{"compound": "the gas-phase ion-pair formation e⁻ + InH(OH)2 → In(OH)2⁺ + H⁻ + e⁻", "method": "B2GP-PLYP-D3(BJ)//ωB97X-D3(BJ)", "remark": "not checked against measurements", "thermochemical threshold energy at 0 K [eV]": 10.00}
{"compound": "the gas-phase dissociative electron attachment e⁻ + SiMeBr2 → SiBr2 + CH3⁻", "method": "B2GP-PLYP-D3(BJ)//ωB97X-D3(BJ)", "remark": "not checked against measurements", "thermochemical threshold energy at 0 K [eV]": 2.09}
{"compound": "gas-phase dissociative ionization e⁻ + GeCl2(OtBu) → GeCl(OtBu)⁺ + Cl + 2 e⁻", "method": "ωB97M-V//ωB97X-D3(BJ)", "remark": "not checked against measurements", "thermochemical threshold energy at 0 K [eV]": 11.11}
{"compound": "gas-phase DEA channel AlH(NiPr2) + e⁻ → AlH + NiPr2⁻", "method": "r2SCAN-D4//ωB97X-D3(BJ)", "remark": "not checked against measurements", "thermochemical threshold energy at 0 K [eV]": 1.89}
{"compound": "gas-phase dissociative electron attachment e⁻ + InMe(CF3) → InMe⁻ + CF3", "method": "r2SCAN-D4//ωB97X-D3(BJ)", "remark": "not checked against measurements", "thermochemical threshold energy at 0 K [eV]": 0.89}
{"compound": "gas-phase EI fragmentation pathway LaCl3(NH3) + e⁻ → [LaCl3]⁺ + NH3 + 2e⁻", "method": "ωB97M-V//ωB97X-D3(BJ)", "remark": "not checked against measurements", "thermochemical threshold energy at 0 K [eV]": 11.36}
{"compound": "electron-impact ion-pair formation from gas-phase SeHCl giving SeH⁺ and Cl⁻", "method": "PBE0-D3(BJ)//ωB97X-D3(BJ)", "remark": "not checked against measurements", "thermochemical threshold energy at 0 K [eV]": 8.81}
{"compound": "O atom elimination from VO(NH2)2 upon gas-phase electron capture to leave the V(NH2)2⁻ anion", "method": "ωB97M-V//ωB97X-D3(BJ)", "remark": "not checked against measurements; unsure, as CCSD(T) disagrees; a ground state's spin is unsure", "thermochemical threshold energy at 0 K [eV]": 6.15}
{"compound": "gas-phase dissociative electron attachment e⁻ + PH2(SMe) → PH(SMe) + H⁻", "method": "r2SCAN-D4//ωB97X-D3(BJ)", "remark": "not checked against measurements", "thermochemical threshold energy at 0 K [eV]": 2.29}
{"compound": "gas-phase dissociative electron attachment e⁻ + 2-C4F8 → CF3CFCFCF2 + F⁻", "system": "parent molecule: (E)-octafluoro-2-butene", "method": "PBE0-D3(BJ)//ωB97X-D3(BJ)", "remark": "not checked against measurements", "thermochemical threshold energy at 0 K [eV]": 1.40}
{"compound": "gas-phase dissociative ionization e⁻ + RuCp(allyl)(CO) → RuCp(allyl)⁺ + CO + 2 e⁻", "method": "ωB97M-V//ωB97X-D3(BJ)", "remark": "not checked against measurements", "thermochemical threshold energy at 0 K [eV]": 8.63}
{"compound": "gas-phase dissociative ionization e⁻ + NEt2 → NEt + C2H5⁺ + 2 e⁻", "system": "parent molecule: diethylaminyl radical", "method": "B2GP-PLYP-D3(BJ)//ωB97X-D3(BJ)", "remark": "not checked against measurements", "thermochemical threshold energy at 0 K [eV]": 11.14}
{"compound": "gas-phase ion-pair formation e⁻ + GaF3(OMe2) → GaF2(OMe2)⁺ + F⁻ + e⁻", "method": "B2GP-PLYP-D3(BJ)//ωB97X-D3(BJ)", "remark": "not checked against measurements", "thermochemical threshold energy at 0 K [eV]": 9.22}
{"compound": "gas-phase dissociative ionization e⁻ + BCl(OEt) → B(OEt) + Cl⁺ + 2 e⁻", "method": "ωB97M-V//ωB97X-D3(BJ)", "remark": "not checked against measurements", "thermochemical threshold energy at 0 K [eV]": 16.03}
{"compound": "gas-phase dissociative ionization e⁻ + SiMe3(tBu) → SiMe3⁺ + tBu + 2 e⁻", "method": "PBE0-D3(BJ)//ωB97X-D3(BJ)", "remark": "not checked against measurements", "thermochemical threshold energy at 0 K [eV]": 9.51}
{"compound": "the gas-phase dissociative ionization e⁻ + i-C4H10 → iPr + CH3⁺ + 2 e⁻", "system": "parent molecule: isobutane", "method": "ωB97M-V//ωB97X-D3(BJ)", "thermochemical threshold energy at 0 K [eV]": 13.42}